First-principles data

## orthorhombic TbDy2Pd (Pnma), (021) face
DFT (r2SCAN) results
γ_surf: 1.13 J/m2

## SrPd2Au4 (I4/mmm), (211) surface
DFT (r2SCAN) results
γ_surf: 1.01 J/m2

## YCuTe2 (P2/m)
Boltzmann equation in r2SCAN+rVV10 results
off-diagonal fraction κ_OD/κ_L at 300 K (BTE, r2SCAN): 7.40 %
lattice thermal conductivity anisotropy ratio κ_max/κ_min at 300 K (BTE, r2SCAN): 1.98
lattice thermal conductivity along the least conductive direction at 300 K (BTE, r2SCAN): 1.52 W/(m K)
⟨Γ/ω⟩ (phonon BTE, r2SCAN, 300 K): 3.08 %
BTE-calculated mean phonon thermal conductivity κ_ph at 300 K using the r²SCAN functional: 2.22 W/(m K)

## hexagonal Hf2TiN (P63/mmc)
r2SCAN, from the optical spectrum results
Drude plasma energy ħω_p: 3.49 eV

## monoclinic yttrium oxytungstate
AMSET without the carriers' screening of phonons (r2SCAN's bands fitted to HSE06's, with spin-orbit coupling) results
electron mobility at 900 K (AMSET): 0.0 cm²/Vs
AMSET power factor at 900 K and optimal electron doping: 0.7 μW/(cm K²)
n-type Seebeck coefficient S (10¹⁹ cm⁻³, 900 K, AMSET): -605 μV/K
peak n-type ZT at 900 K with an assumed lattice thermal conductivity: 0.06
AMSET electron mobility along the second-best axis at 900 K: 0.0 cm²/Vs
intrinsic electron–polar-phonon scattering rate at 900 K: 913.0 per ps

## orthorhombic Th2Hg3Sn3 (Pmmm)
DFT (r2SCAN) results
incompressibility: 75 GPa

## tetragonal Sm2MgCu2 (P4/mbm)
DFT (r2SCAN) results
incompressibility: 62 GPa

## tetragonal AgBSe2 (I-42d)
DFT (r2SCAN) results
crystallographic density D_x: 6.01 g cm⁻³
decomposition energy (negative if stable): 54 meV atom⁻¹
cohesive energy: 3.66 eV per atom